* Hg₆Tl(112) surface [P4/mmm]: r2SCAN meta-GGA E_surf 0.2 J/m^2